Simulation summary

amorphous form of InGaZnO$_{4}$, Zn atom (bonded to 5 O at 1.94 to 2.29 Å), defect-free, quenched sample 5 by r2SCAN (remark: such values missed their lab check; a learned potential made the glass) → electric quadrupole interaction constant C_Q(⁶⁷Zn) 22.4 MHz, η$_{Q}$ 0.70
a-In–Ga–Zn–O with cation ratio In:Ga:Zn = 5:1:3, Zn atom (bonded to 4 O; to 5 O without the defect; 2.26 Å from the defect) at an O vacancy holding two H (charge +2; as one H on metal and a hydroxyl; the missing O was bonded to 2 In and 1 Zn; nearest metals In at 2.0 Å, In at 2.1 Å, Zn at 2.3 Å, In at 3.2 Å and Zn at 3.3 Å) by HSE06 on r²SCAN geometries (remark: such values missed their lab check; a learned potential made the glass) → electric quadrupole interaction constant C_Q(⁶⁷Zn) -28.2 MHz
a-In–Ga–Zn–O with cation ratio In:Ga:Zn = 2:1:2, Zn atom (bonded to 4 O at 1.93 to 2.04 Å), defect-free, quenched sample 2 by HSE06 on r²SCAN geometries (remark: such values missed their lab check; a learned potential made the glass) → electric quadrupole interaction constant C_Q(⁶⁷Zn) 15.4 MHz
amorphous gallium zinc oxide with an atomic Ga:Zn ratio of 1:5, Zn atom (with a share of the trapped electrons; neighbours O at 1.88, 1.99 and 2.09 Å; nearest metal Zn at 2.49 Å; 1.83 Å from the defect) at an O vacancy (charge 0; the missing O was bonded to 1 Ga and 3 Zn; nearest metals Zn at 1.3 Å, Zn at 1.6 Å, Zn at 1.8 Å, Ga at 2.3 Å and Zn at 3.3 Å) by LAK on r²SCAN geometries (remark: such values missed their lab check; a learned potential made the glass) → electric quadrupole interaction constant C_Q(⁶⁷Zn) -14.6 MHz, η$_{Q}$ 0.53
a-In–Ga–Zn–O with cation ratio In:Ga:Zn = 5:1:6, Zn atom (bonded to 5 O at 1.94 to 2.47 Å), defect-free, quenched sample 3 by LAK on r²SCAN geometries (remark: such values missed their lab check; a learned potential made the glass) → electric quadrupole interaction constant C_Q(⁶⁷Zn) 18.8 MHz
amorphous gallium zinc oxide with an atomic Ga:Zn ratio of 1:2, Zn atom (bonded to 4 O; 2.35 Å from the defect) at interstitial H (charge -1; as a hydroxyl; nearest metals Ga at 2.3 Å, Zn at 2.4 Å, Ga at 2.7 Å, Ga at 2.8 Å and Zn at 2.9 Å) by LAK on r²SCAN geometries (remark: such values missed their lab check; a learned potential made the glass; metals trap two of the electrons, and in HSE06 such forms are almost never as stable as charge +1) → electric quadrupole interaction constant C_Q(⁶⁷Zn) -17.3 MHz
a-In–Ga–Zn–O with cation ratio In:Ga:Zn = 1:1:2, Zn atom (bonded to 4 O; 2.58 Å from the defect) at interstitial H (charge -1; as a hydroxyl; nearest metals Zn at 2.3 Å, Zn at 2.5 Å, Zn at 2.6 Å, In at 2.9 Å and Zn at 2.9 Å) by LAK on r²SCAN geometries (remark: such values missed their lab check; a learned potential made the glass; it may ionize in a larger cell; metals trap two of the electrons, and in HSE06 such forms are almost never as stable as charge +1; includes a lasting rearrangement of the glass) → electric quadrupole interaction constant C_Q(⁶⁷Zn) -30.6 MHz
a-In–Ga–Zn–O with cation ratio In:Ga:Zn = 2:1:1, Zn atom (bonded to 4 O; 2.68 Å from the defect) at an O vacancy (charge +2; the missing O was bonded to 1 In, 1 Ga and 2 Zn; nearest metals Zn at 1.9 Å, Ga at 2.0 Å, In at 2.0 Å, Zn at 2.7 Å and Zn at 3.7 Å) by HSE06 on r²SCAN geometries (remark: such values missed their lab check; a learned potential made the glass; includes a lasting rearrangement of the glass; the sign means little, as η is near 1) → electric quadrupole interaction constant C_Q(⁶⁷Zn) 20.9 MHz
amorphous indium zinc oxide with an atomic In:Zn ratio of 1:2, Zn atom (bonded to 3 O at 1.94 to 1.95 Å), defect-free, quenched sample 2 by HSE06 on r²SCAN geometries (remark: such values missed their lab check; a learned potential made the glass) → electric quadrupole interaction constant C_Q(⁶⁷Zn) 48.4 MHz
amorphous In-Zn oxide (In:Zn = 1:3), Zn atom (bonded to 3 O; to 4 O without the defect; 3.68 Å from the defect) at interstitial H (charge -1; as a hydroxyl; nearest metals Zn at 2.4 Å, In at 2.5 Å, Zn at 2.6 Å, In at 2.6 Å and Zn at 2.8 Å) by LAK on r²SCAN geometries (remark: such values missed their lab check; a learned potential made the glass; metals trap two of the electrons, and in HSE06 such forms are almost never as stable as charge +1; includes a lasting rearrangement of the glass) → electric quadrupole interaction constant C_Q(⁶⁷Zn) 10.1 MHz
amorphous indium zinc oxide with an atomic In:Zn ratio of 1:5, Zn atom (bonded to 4 O; 2.07 Å from the defect) at an O vacancy (charge +2; the missing O was bonded to 4 Zn; nearest metals Zn at 1.9 Å, Zn at 2.0 Å, Zn at 2.1 Å, Zn at 2.5 Å and Zn at 2.9 Å) by r2SCAN (remark: such values missed their lab check; a learned potential made the glass) → electric quadrupole interaction constant C_Q(⁶⁷Zn) 26.5 MHz, η$_{Q}$ 0.71
a-In–Ga–Zn–O with cation ratio In:Ga:Zn = 1:2:1, Zn atom (bonded to 4 O; 3.56 Å from the defect) at interstitial H (charge -1; as H on metal; nearest metals In at 1.8 Å, Ga at 2.2 Å, Ga at 2.7 Å, Zn at 3.1 Å and In at 3.1 Å) by HSE06 on r²SCAN geometries (remark: such values missed their lab check; a learned potential made the glass; usually not the lowest form at this charge) → electric quadrupole interaction constant C_Q(⁶⁷Zn) -14.9 MHz
amorphous In-Ga-Zn oxide (In:Ga:Zn = 1:1:4), Zn atom (bonded to 4 O; 2.40 Å from the defect) at interstitial H (charge +1; as a hydroxyl; nearest metals Zn at 2.3 Å, Zn at 2.4 Å, Zn at 2.4 Å, In at 2.5 Å and Zn at 2.6 Å) by LAK on r²SCAN geometries (remark: such values missed their lab check; a learned potential made the glass; includes a lasting rearrangement of the glass) → electric quadrupole interaction constant C_Q(⁶⁷Zn) 21.4 MHz